{"compound": "MoCrN₂", "space_group": "No. 194", "method": "PET-OMat-S (machine-learned potential)", "lowest Γ-point phonon frequency excluding acoustic modes (imaginary reported as negative) [cm^-1]": 106.1}
{"compound": "ordered PdGe₀.₅Si₀.₅", "space_group": "No. 31", "method": "SevenNet-l3i5 (machine-learned potential)", "lowest Γ-point phonon frequency excluding acoustic modes (imaginary reported as negative) [cm^-1]": 62.12}
{"compound": "Sn2ZnO3", "space_group": "P21/m", "method": "r2SCAN+D3(BJ)", "lowest Γ-point phonon frequency excluding acoustic modes (imaginary reported as negative) [cm^-1]": 48.15}
{"compound": "AlGaInAs₃", "space_group": "No. 44", "method": "PBE", "lowest Γ-point phonon frequency excluding acoustic modes (imaginary reported as negative) [cm^-1]": 57.59}
{"compound": "ordered Sc₀.₅In₀.₅N", "space_group": "No. 141", "method": "PET-MAD-S 1.6 (machine-learned potential)", "lowest Γ-point phonon frequency excluding acoustic modes (imaginary reported as negative) [cm^-1]": 149.9}
{"compound": "ordered TiGa₀.₅Al₀.₅", "space_group": "No. 47", "method": "r2SCAN", "lowest Γ-point phonon frequency excluding acoustic modes (imaginary reported as negative) [cm^-1]": 153.9}
{"compound": "Na₂KCl₃", "space_group": "No. 71", "method": "WC", "lowest Γ-point phonon frequency excluding acoustic modes (imaginary reported as negative) [cm^-1]": 71.66}
{"compound": "SnSi₂N₄", "space_group": "No. 11", "method": "PET-OMAD-S (machine-learned potential)", "lowest Γ-point phonon frequency excluding acoustic modes (imaginary reported as negative) [cm^-1]": 92.51}
{"compound": "AlNb₄TiC₂", "space_group": "No. 187", "method": "PBEsol", "lowest Γ-point phonon frequency excluding acoustic modes (imaginary reported as negative) [cm^-1]": -73.53}
{"compound": "MgCdZn2O4", "space_group": "P3m1", "method": "MACE-MPA-0 (machine-learned potential)", "lowest Γ-point phonon frequency excluding acoustic modes (imaginary reported as negative) [cm^-1]": 49.10}
{"compound": "Sn₃GeSi₂", "space_group": "No. 44", "method": "PET-OMAD-S (machine-learned potential)", "lowest Γ-point phonon frequency excluding acoustic modes (imaginary reported as negative) [cm^-1]": 45.42}
{"compound": "MoTiCS", "space_group": "No. 187", "method": "PET-OMat-S (machine-learned potential)", "lowest Γ-point phonon frequency excluding acoustic modes (imaginary reported as negative) [cm^-1]": 89.40}
{"compound": "In₃PAsSb", "space_group": "No. 8", "method": "PBEsol", "lowest Γ-point phonon frequency excluding acoustic modes (imaginary reported as negative) [cm^-1]": 44.28}
{"compound": "AlInHgO₄", "space_group": "No. 160", "method": "PBE", "lowest Γ-point phonon frequency excluding acoustic modes (imaginary reported as negative) [cm^-1]": 34.92}
{"compound": "Al₆MoTi", "space_group": "No. 12", "method": "PBE", "lowest Γ-point phonon frequency excluding acoustic modes (imaginary reported as negative) [cm^-1]": 164.9}
{"compound": "PtS₂", "space_group": "No. 164", "system": "2D form, 2 layers", "method": "PET-OMat-S+D3(BJ) (machine-learned potential)", "lowest Γ-point phonon frequency excluding acoustic modes (imaginary reported as negative) [cm^-1]": 32.16}